With SOGGA, we obtain for WTi2Ge2 [P4/mbm, no. 127] a formation energy from the elements of -0.6 eV per atom.
With PET-OMat-S (machine-learned potential), we obtain for Sn6NO [R-3, no. 148] (in the V6NO lattice) a GH of 32.14 GPa, an isotropic Young's modulus in the Voigt–Reuss–Hill (VRH) scheme of 94.03 GPa, a second-order elastic constant C11 of 491.8 GPa, a second-order elastic constant C12 of 396.4 GPa, a second-order elastic constant C13 of 399.4 GPa and a second-order elastic constant C33 of 433.3 GPa.
With r²SCAN, we obtain for Sn4Pt6Pd [P3m1, no. 156] a calculated band gap of 0.0 eV.
Calculations on Nb11Ti [Immm, no. 71] with PBEsol yield a N(E) within ~0.4 eV of EF of 1.432 states/eV per atom.
With LDA, we obtain for Pd2PtMn [P4/mmm, no. 123] a volume of 14 Å³ per atom.
Calculations on AuS2Cl [C2221] (-1% uniaxial strain along [100]) with r2SCAN+D3(BJ) yield an electron effective mass of 0.41 m0.
With rev-vdW-DF2, we obtain for Mo3TaS5Te3 [P3m1, no. 156] a N(E) within ~0.4 eV of EF of 0.243 states/eV per atom.
Calculations on Co2Ge [P-62m, no. 189] with HSE06 (remark: doubtful: the cell isn't fully relaxed) yield a formation energy from the elements of -0.1 eV per atom.
Calculations on MnRuLaSi2 [C2, no. 5] with HSE06 yield a N(E) within ~0.4 eV of EF of 0.376 states/eV per atom, a spin polarisation near the Fermi level of -1.55 % and a largest on-site spin moment of 4.012 μ_B.
With OFR2, we obtain for GaRhZr [Pnma, no. 62] a N(E) within ~0.4 eV of EF of 0.579 states/eV per atom and an E − E(P-62m) of 30.30 meV atom⁻¹.
Calculations on AlZnMg2 [P6_3/mmc, no. 194] with SevenNet-l3i5 (machine-learned potential) (remark: without LO-TO splitting) yield an ω_max(Γ) of 271 1/cm.
Calculations on Ge4Sb2S7 [R-3m, no. 166] (-3% [1-100] uniaxial strain, lateral dimensions fixed) with r2SCAN+rVV10 yield an E_strain of 7.801 meV atom⁻¹ and a tension-positive uniaxial stress of -3.863 GPa.
With PET-OMat-S (machine-learned potential), we obtain for Ni3CoTi4 [P-1, no. 2] (P-1 configuration, 50% heteroatomic pairs) a volume of 14 Å³ per atom.
Calculations on Al3Cu2NiHfSc2 [Amm2, no. 38] with PBEsol+DMFT yield a calculated band gap of 0.0 eV.
Calculations on C20H24N4O10 [P-1, no. 2] (under an applied pressure of 1.5 GPa) with GW (G₀W₀@r2SCAN) yield a calculated band gap of 4.2 eV.
With r²SCAN, we obtain for WRuNi2Ge2 [P4mm] a N(E) within ~0.2 eV of EF of 0.685 states/eV per atom, a spin polarisation near the Fermi level of -28.49 % and a largest on-site spin moment of 0.900 μ_B.
With PET-OMat-S (machine-learned potential), we obtain for Hg3S2Se [P-4m2] (P-4m2 order with 44% unlike pairs) a formation energy from the elements of -0.1 eV per atom.
Calculations on Ga4As3Bi [P-43m, no. 215] with mBEEF yield a volume of 25 Å³ per atom.
With PBEsol+DMFT, we obtain for Rh2MnSeO8 [P2/m, no. 10] (in the MnRh2TeO8 lattice) a largest lasting magnetic moment of any d shell in the paramagnetic regime of 2.882 μ_B and a highest instantaneous on-site magnetic moment of the d electrons of 3.099 μ_B.
Calculations on ScSeTe [P-1] with SevenNet-l3i5 (machine-learned potential) yield a frequency of the lowest Γ-point optical mode (negative values denote imaginary frequencies) of 59.36 1/cm.
With HSE06, we obtain for TiSi3NbC5 [P3m1] (+1% uniaxial strain along [0001]) a calculated band gap of 0.0 eV.
With GFN1-xTB (tight binding), we obtain for Pb5STe4 [R-3m, no. 166] (biaxial ε∥ = +0.75%, (11-20) plane) a volume of 29 Å³ per atom.
Calculations on nevskite (BiSe) (shear strain of +3% between the [11-20] and [0001] directions) with rVV10 yield an E_strain of 2.121 meV atom⁻¹ and a shear component of the stress tensor of 0.726 GPa.
With PET-OMat-S (machine-learned potential), we obtain for S [Pm-3m] (at 1.5 GPa) a longitudinal wave velocity of the polycrystalline aggregate of 6.183 km/s, a S-wave velocity of the polycrystalline material of 2.618 km/s and a Debye temperature from elastic wave velocities of 343.0 K. Measurements on S (Fddd) at ambient pressure find a Debye temperature of 174 K (calorimetric, from T-cubed law below 20 K).